Simulation summary

[PET-OMAD-S (machine-learned potential)] KAsTe2 (R3m, #160): stiffness matrix element C44 = 16.78 GPa, Hill-averaged Poisson ratio = 0.297, speed of sound (longitudinal, polycrystalline) = 3.190 km s⁻¹, transverse elastic wave velocity in the polycrystal = 1.714 km s⁻¹, Debye temperature ΘD from the average sound velocity = 180.3 K
[PET-OMat-S (machine-learned potential)] BeZn2HgTe4 (P-42m, #111): stiffness matrix element C44 = 28.82 GPa, Hill-averaged Poisson ratio = 0.289, speed of sound (longitudinal, polycrystalline) = 3.463 km s⁻¹, transverse elastic wave velocity in the polycrystal = 1.887 km s⁻¹, Debye temperature ΘD from the average sound velocity = 203.2 K
[PET-OMat-S (machine-learned potential)] VCr7 (I4/mmm): stiffness matrix element C44 = 83.27 GPa, Hill-averaged Poisson ratio = 0.288, speed of sound (longitudinal, polycrystalline) = 6.986 km s⁻¹, transverse elastic wave velocity in the polycrystal = 3.809 km s⁻¹, Debye temperature ΘD from the average sound velocity = 556.8 K
[PET-OMat-S (machine-learned potential)] CsYTlInI6 (R3, #146): stiffness matrix element C44 = 3.88 GPa, Γ-point frequency of the computational cell's topmost phonon branch = 143.1 cm⁻¹, ΔH_mix relative to CsYTl2I6 (R3) and CsYIn2I6 (R3) = -0.686 meV atom⁻¹, Hill-averaged Poisson ratio = 0.377, speed of sound (longitudinal, polycrystalline) = 1.745 km s⁻¹, transverse elastic wave velocity in the polycrystal = 0.774 km s⁻¹
[MACE-MPA-0 (machine-learned potential)] La4Y2O9 (P-3m1, #164): stiffness matrix element C44 = 61.24 GPa, Hill-averaged Poisson ratio = 0.391, speed of sound (longitudinal, polycrystalline) = 4.920 km s⁻¹, transverse elastic wave velocity in the polycrystal = 2.081 km s⁻¹, Debye temperature ΘD from the average sound velocity = 280.1 K
[SevenNet-0 (machine-learned potential)] LaAuAl (P-62m): stiffness matrix element C44 = 16.58 GPa, Hill-averaged Poisson ratio = 0.411, speed of sound (longitudinal, polycrystalline) = 3.297 km s⁻¹, transverse elastic wave velocity in the polycrystal = 1.279 km s⁻¹, Debye temperature ΘD from the average sound velocity = 150.3 K
[PET-OMat-S (machine-learned potential)] HfMoSn (I4mm, #107): stiffness matrix element C44 = 83.57 GPa, Hill-averaged Poisson ratio = 0.274, speed of sound (longitudinal, polycrystalline) = 4.671 km s⁻¹, transverse elastic wave velocity in the polycrystal = 2.607 km s⁻¹, Debye temperature ΘD from the average sound velocity = 321.5 K
[PET-OMAD-S (machine-learned potential)] Ti2Pt2GeSn (R3m): stiffness matrix element C44 = 54.86 GPa, Hill-averaged Poisson ratio = 0.328, speed of sound (longitudinal, polycrystalline) = 4.728 km s⁻¹, transverse elastic wave velocity in the polycrystal = 2.394 km s⁻¹, Debye temperature ΘD from the average sound velocity = 302.9 K
[PET-OMAD-S (machine-learned potential)] HfTi5C3 (P31m, #157): stiffness matrix element C44 = 48.20 GPa, Hill-averaged Poisson ratio = 0.254
[EAM (force field)] FeNi2Ag (R-3m): stiffness matrix element C44 = 30.78 GPa, Hill-averaged Poisson ratio = 0.372, speed of sound (longitudinal, polycrystalline) = 4.376 km s⁻¹, transverse elastic wave velocity in the polycrystal = 1.974 km s⁻¹, Debye temperature ΘD from the average sound velocity = 282.0 K
[SevenNet-l3i5 (machine-learned potential)] Pd3Si2 (R-3m): stiffness matrix element C44 = 34.54 GPa, Hill-averaged Poisson ratio = 0.400, speed of sound (longitudinal, polycrystalline) = 4.441 km s⁻¹, transverse elastic wave velocity in the polycrystal = 1.813 km s⁻¹, Debye temperature ΘD from the average sound velocity = 248.8 K
[PET-OMat-S (machine-learned potential)] LiFeF6 (R-3, #148): stiffness matrix element C44 = 17.23 GPa, Hill-averaged Poisson ratio = 0.199, speed of sound (longitudinal, polycrystalline) = 3.845 km s⁻¹, transverse elastic wave velocity in the polycrystal = 2.358 km s⁻¹, Debye temperature ΘD from the average sound velocity = 334.9 K